{"formula": "In₃PAs₂", "sg": "#44", "case": "(010) slab, 19.2 Å film", "xc": "optB88-vdW", "remark": "doubtful: it includes the strain energy of another functional's geometry", "surface energy [J/m2]": 0.60}
{"formula": "Na₂CdCl₄", "sg": "#55", "case": "(010) slab, 17.7 Å film", "xc": "BLYP", "surface energy [J/m2]": 0.16}
{"formula": "TaWMo", "sg": "#42", "case": "(010) slab, 9.1 Å film", "xc": "PET-OMAD-S (machine-learned potential)", "surface energy [J/m2]": 3.02}
{"formula": "Ir₂AlSi₂", "sg": "#164", "case": "(101̄0) slab, 3.6 Å film", "xc": "DFT (PBEsol)", "surface energy [J/m2]": 2.22}
{"formula": "zinc blende cadmium sulfide", "sg": "#216", "case": "(110) slab, 4.2 Å film", "xc": "DFT (PBE)", "surface energy [J/m2]": 0.28}
{"formula": "ordered Hf₀.₅Ti₀.₅O₂", "sg": "#119", "case": "(100) slab, 5.8 Å film", "xc": "MACE-MPA-0 (machine-learned potential)", "surface energy [J/m2]": 0.76}
{"formula": "Cu₂InAlSe₄", "sg": "#164", "case": "(112̄0) slab, 5.9 Å film", "xc": "MACE-MPA-0 (machine-learned potential)", "surface energy [J/m2]": 0.19}
{"formula": "In₃As₂Sb", "sg": "#156", "case": "(112̄0) slab, 6.6 Å film", "xc": "DFT (PBEsol)", "surface energy [J/m2]": 0.51}
{"formula": "zinc blende aluminum arsenide", "sg": "#216", "case": "(110) slab, 6.0 Å film", "xc": "PET-OMAD-S (machine-learned potential)", "surface energy [J/m2]": 0.82}
{"formula": "LiNbO3-type zinc metagermanate", "case": "(112̄0) slab, 7.5 Å film", "xc": "DFT (PBEsol)", "surface energy [J/m2]": 1.18}
{"formula": "Hf₂CuAl₃", "sg": "#8", "case": "(010) slab, 4.3 Å film", "xc": "MACE-MPA-0 (machine-learned potential)", "surface energy [J/m2]": 1.48}
{"formula": "Ir₄Pt", "sg": "#87", "case": "(110) slab, 12.9 Å film", "xc": "PET-MAD-S 1.6 (machine-learned potential)", "surface energy [J/m2]": 3.03}
{"formula": "wurtzite AlN", "sg": "P63mc", "case": "(10-10) surface, 8.1 Å film", "xc": "PBEsol+D3(BJ)", "remark": "doubtful: it includes the strain energy of another functional's geometry", "surface energy [J/m2]": 2.86}
{"formula": "InAl₂P₃", "sg": "#119", "case": "(100) slab, 5.9 Å film", "xc": "optB88-vdW", "remark": "doubtful: it includes the strain energy of another functional's geometry", "surface energy [J/m2]": 1.04}
{"formula": "NiFe", "sg": "#65", "case": "(010) slab, 21.5 Å film", "xc": "PET-OMat-S (machine-learned potential)", "surface energy [J/m2]": 2.37}
{"formula": "wurtzite mercury selenide", "sg": "#186", "case": "(112̄0) slab, 6.5 Å film", "xc": "DFT-LDA", "remark": "doubtful: it includes the strain energy of another functional's geometry", "surface energy [J/m2]": 0.28}
{"formula": "InAlPSb", "sg": "P3m1", "case": "(11-20) surface, 8.5 Å film", "xc": "PET-OMat-S (machine-learned potential)", "surface energy [J/m2]": 0.23}
{"formula": "CuInO2", "sg": "R3m", "case": "(11-20) surface, 5.2 Å film", "xc": "PET-OMAD-S (machine-learned potential)", "surface energy [J/m2]": 0.80}
{"formula": "Pt₂S₂SeTe", "sg": "#8", "case": "(010) slab, 7.5 Å film", "xc": "DFT (PBE)", "remark": "doubtful: it includes the strain energy of another functional's geometry", "surface energy [J/m2]": 0.97}
{"formula": "Li₆AgZn", "sg": "#166", "case": "(101̄0) slab, 5.2 Å film", "xc": "r2SCAN meta-GGA", "remark": "doubtful: it includes the strain energy of another functional's geometry", "surface energy [J/m2]": 0.56}
{"formula": "orthorhombic platinum monogermanide", "case": "(100) slab, 11.6 Å film", "xc": "r2SCAN meta-GGA", "remark": "doubtful: it includes the strain energy of another functional's geometry", "surface energy [J/m2]": 1.47}
{"formula": "YAgIn", "sg": "#107", "case": "(110) slab, 12.4 Å film", "xc": "PET-OMat-S (machine-learned potential)", "surface energy [J/m2]": 0.67}
{"formula": "3C-silver", "case": "(001) slab, 6.1 Å film", "lab value": "Ag (Fm-3m): mean surface energy 1.14 J/m²", "xc": "DFT-LDA", "remark": "doubtful: it includes the strain energy of another functional's geometry", "surface energy [J/m2]": 1.31}
{"formula": "1T-LiTiS2", "sg": "P-3m1", "case": "(10-10) surface, 5.9 Å film", "xc": "DFT (PBE)", "remark": "doubtful: it includes the strain energy of another functional's geometry", "surface energy [J/m2]": 0.61}
{"formula": "ordered Ga₀.₅Al₀.₅", "sg": "#166", "case": "(101̄0) slab, 10.1 Å film", "xc": "optB86b-vdW", "remark": "doubtful: it includes the strain energy of another functional's geometry", "surface energy [J/m2]": 0.76}
{"formula": "AlTaO4", "sg": "I41md", "case": "(110) surface, 6.9 Å film", "xc": "DFT (PBEsol)", "surface energy [J/m2]": 1.27}
{"formula": "Rh₃Ni₂", "sg": "#12", "case": "(100) slab, 7.5 Å film", "xc": "MACE-MPA-0 (machine-learned potential)", "surface energy [J/m2]": 2.08}
{"formula": "lithium aluminum disulfide", "sg": "#156", "case": "(112̄0) slab, 11.3 Å film", "xc": "DFT (PBEsol)", "surface energy [J/m2]": 0.30}
{"formula": "MgAu₂Al", "sg": "#194", "case": "(101̄0) slab, 3.8 Å film", "xc": "DFT (PBE)", "surface energy [J/m2]": 1.17}
{"formula": "Al6P2As3Sb", "sg": "Cm", "case": "(010) surface, 12.1 Å film", "xc": "PET-OMat-S+D3(BJ) (machine-learned potential)", "surface energy [J/m2]": 0.89}
{"formula": "MoFeP", "sg": "#62", "case": "(100) slab, 11.7 Å film", "xc": "DFT-LDA", "remark": "doubtful: it includes the strain energy of another functional's geometry", "surface energy [J/m2]": 3.56}
{"formula": "ZnO", "sg": "F-43m", "case": "(110) surface, 6.4 Å film", "xc": "r2SCAN meta-GGA", "surface energy [J/m2]": 1.15}